We ran r²SCAN+rVV10 on an isolated slab with 3 metal-atom layers built from bulk ferroelectric Pca21 HfO2 in the (111) orientation (polar along c, each face carrying 4 H2O per 45 Å² cell, with 1 H⁺ fewer on the positive face and 1 more on the negative face) (remark: not checked against measurements) and found that its average bond length of OH coordinated to 2 cations on the negatively polarized surface is 2.19 angstrom, its mean Bader charge on OH bonded to 2 cations at the negative polar face is -0.70 e, its mean Bader charge of H2O bound to no cations (at the polarization's negative face) is -0.02 e, its average cation–H2O bond length for 1-fold coordinated H2O on the negative polar surface is 2.32 angstrom and its Bader charge averaged over H2O species bonded to 1 cation at the surface with negative bound charge is 0.01 e.
We ran r²SCAN+rVV10 on a free-standing (001) film of 4 cation layers cut from polar orthorhombic (Pca21) ZrO2 (polar axis c, with 2 H2O taken up on each face and 1 × (H⁺ taken off on the positive face and H⁺ added on the negative face) per 27 Å² cell) (remark: not checked against measurements) and found that its average bond length of OH coordinated to 2 cations on the negatively polarized surface is 2.20 angstrom, its mean Bader charge on OH bonded to 2 cations at the negative polar face is -0.69 e, its average cation–H2O bond length for 1-fold coordinated H2O on the negative polar surface is 2.29 angstrom and its Bader charge averaged over H2O species bonded to 1 cation at the surface with negative bound charge is -0.02 e.
We ran r²SCAN+rVV10 on a free-standing (001) film of 6 cation layers cut from monoclinic (P21/c) Hf0.5Zr0.5O2 (Hf and Zr in alternate planes, with 2 H2O taken up on each face per 27 Å² cell) (remark: not checked against measurements; sensitive to the arrangement of H) and found that its mean bond length of OH with 2 nearest-neighbour cations at the face of lower vacuum energy is 2.18 angstrom, its mean q_Bader of OH bound to 2 cations (face with lower E_vac) is -0.70 e, its ⟨d(H2O–cation)⟩ for H2O bound to 1 cation (lower-vacuum-level surface) is 2.34 angstrom and its mean net charge per H2O from Bader analysis (bound to 1 cation, lower-vacuum-level face) is 0.02 e.
We ran r²SCAN+rVV10 on free-standing TiO2 in the rutile structure (P42/mnm, (101) slab, thickness = 6 cation layers) (2×1 supercell, 5 H2O adsorbed on each surface per 50 Å² cell) (remark: not checked against measurements; some molecules are loosely bound and turn easily; sensitive to the arrangement of H) and found that its mean length of the bonds from μ_2-OH to cations on the higher-vacuum-level face is 2.02 angstrom, its mean Bader charge on OH coordinated to 2 cations on the higher-vacuum-level side is -0.63 e, its mean Bader charge of H2O bound to no cations (at the face with the higher vacuum level) is 0.01 e, its mean bond length of H2O with 1 nearest-neighbour cation at the face of higher vacuum energy is 2.15 angstrom and its mean Bader charge on H2O coordinated to 1 cation on the higher-vacuum-level side is 0.02 e.